DFT results

Within r2SCAN+rVV10, dicesium oxide (P$\bar{3}$m1, No. 164) is found to have a static dielectric constant of 11.2.
Ba$_4$OI$_6$ (P6$_3$mc, No. 186) was studied in r2SCAN+rVV10, where its static dielectric constant equals 8.4.
Within r²SCAN, lanthanum polyphosphate (C222$_1$, No. 20) is found to have a static dielectric constant of 7.2.
When CaGeO3 (Pnma) is measured, the static permittivity is 25 (perovskite, approximate, decompressed high-pressure phase, infrared reflectivity). Within r²SCAN, calcium metagermanate perovskite (Pnma, No. 62) is found to have a static dielectric constant of 18.1.
TlLaGeCl6 (P3) was studied in r2SCAN+rVV10, where its static dielectric constant equals 14.2.
Within r²SCAN, Li$_5$Nd$_9$Ti$_{16}$O$_{48}$ (Pm, No. 6) is found to have a static dielectric constant of 49.6.
Within r²SCAN, Li$_2$ZrTeO$_6$ (R3, No. 146) is found to have a static dielectric constant of 19.8.
Ag2PdI6 (C2/m) was studied in r2SCAN+rVV10, where its static dielectric constant equals 13.4.
Measurements on LaTiTaO6 (aeschynite, Pnma) find a static permittivity of 24.4 (ceramic, at microwave frequency). LaTiTaO$_6$ (P2$_1$2$_1$2$_1$, No. 19) was studied in r²SCAN, where its static dielectric constant equals 56.7.
Within r²SCAN, wolframite-type scandium orthotantalate is found to have a static dielectric constant of 22.2.
Zn4TeS3 (P-43m) was studied in r²SCAN, where its static dielectric constant equals 9.4.
Within r2SCAN+rVV10, thorium(IV) selenide (Pnma, No. 62) is found to have a static dielectric constant of 26.6.
Within r²SCAN, cubic scandium(III) fluoride is found to have a static dielectric constant of 7.4.
Li$_2$AgSb (F$\bar{4}$3m, No. 216) was studied in r2SCAN+rVV10, where its static dielectric constant equals 26.7.
Within r2SCAN+D4, LuOCl (R-3m) is found to have a static dielectric constant of 7.4.
Experimentally, GeO2 (phase not stated) has a static permittivity of 7.44 (in the basal plane, 298 K, infrared). Within r²SCAN, α-quartz germanium(IV) oxide is found to have a static dielectric constant of 5.9.
Within r2SCAN+rVV10, RhGeSi$_2$As$_3$ (P1, No. 1) is found to have a static dielectric constant of 20.3.
Mg9Se8I2 (P-3m1) was studied in r2SCAN+rVV10, where its static dielectric constant equals 12.9.
KScO2 (R-3m) was studied in r²SCAN, where its static dielectric constant equals 15.5.
Within r²SCAN, RbTi$_2$F$_9$ (C2/c, No. 15) is found to have a static dielectric constant of 7.8.
Pb2SBr2 (P-3m1) was studied in r2SCAN+rVV10, where its static dielectric constant equals 36.2.
monoclinic dilithium sulfate was studied in r2SCAN+rVV10, where its static dielectric constant equals 4.4.
Within r²SCAN, RbNbS$_2$ (P6$_3$/mmc, No. 194) is found to have a static dielectric constant of 12.1.
Within r²SCAN, PbBi$_2$S$_4$ (R$\bar{3}$m, No. 166) is found to have a static dielectric constant of 72.7.
As measured, SrO (Fm-3m) has a static permittivity of 13. Within r²SCAN, strontium monoxide (P6$_3$/mmc, No. 194) is found to have a static dielectric constant of 14.9.
Within r²SCAN, MgZrO3 (R3c) is found to have a static dielectric constant of 18.3.
SrZnF$_4$ (I4$_1$/a, No. 88) was studied in HSE06, where its static dielectric constant equals 9.0.
Within r2SCAN+D4, yttrium cyanamide (C2/m, No. 12) is found to have a static dielectric constant of 10.5.
Within r²SCAN, FeP4 (C2221) is found to have a static dielectric constant of 22.7.
Within r²SCAN, SnPO3F (Cc) is found to have a static dielectric constant of 5.7.
Within r2SCAN+rVV10, ScTe$_2$O$_5$Cl (P$\bar{1}$, No. 2) is found to have a static dielectric constant of 17.8.
Within r2SCAN+rVV10, double perovskite cesium sodium scandium chloride is found to have a static dielectric constant of 6.7.